Q: What does r²SCAN give for WC-type NbN (under +1.2% shear between [11-20] and [0001])?
A: The near-Fermi-level density of states (DOS, window half-width ≈ 0.2 eV) is 0.089 states/eV per atom, the strain energy is 1.104 meV atom⁻¹ and the σ_shear is 2.714 GPa.

Task: estimate the PBEsol+DMFT result for hexagonal NiTiC (P-62m, #189).
Answer: max. long-lived d moment (PM state) 0.067 μ_B, largest instantaneous d-electron local moment 1.560 μ_B and m*/m_band 1.197

Task: estimate the r2SCAN+D4 result for orthorhombic BiSbS3 (Pmn21, #31).
Answer: formation energy per atom -0.4 eV/atom

Q: What does r2SCAN+rVV10 give for trigonal ZrIn2Br6 (P-3m1, #164)?
A: The cell volume per atom is 32 Å3/atom.

Q: What does HSE06 give for RbBC (P63/mmc)?
A: The calculated direct gap E_g,dir is 1.125 eV.

Q: What does r²SCAN give for tetragonal ZnMgS2 (I-42d, #122) (at a pressure of 4 GPa)?
A: The static dielectric constant ε_0 is 7.

Q: What does r²SCAN give for orthorhombic NbTiGe (Pmmn, #59) (at the lattice parameters of TiMoGe)?
A: The near-Fermi-level density of states (DOS, window half-width ≈ 0.2 eV) is 0.673 states/eV per atom.

Task: estimate the PET-MAD-S 1.6 (machine-learned potential) result for orthorhombic Cu2Si (Cmcm, #63).
Answer: cell volume per atom 12 Å3/atom

Q: What does r2SCAN+SOC give for tetragonal GaIn2AsP2 (I-4m2, #119)?
A: The cell volume per atom is 25 Å3/atom.

Task: estimate the HSE06 result for monoclinic Ga2Te3 (P21/m, #11).
Answer: calculated energy band gap 0.6 eV
When Ga2Te3 (sphalerite, F-43m) is measured, the band gap is 1.35 eV (298 K).

Task: estimate the PBEsol result for tetragonal NbLaO4 (ε_[001] = +1.5%, uniaxial).
Answer: static dielectric constant ε_0 18
When unstrained NbLaO4 (phase not stated) is measured, the static permittivity is 19.3 (ceramic, sintered at 1250 C).

Q: What does PET-OMAD-S (machine-learned potential) give for BaAl4 (I4/mmm)?
A: The compression modulus is 50 GPa.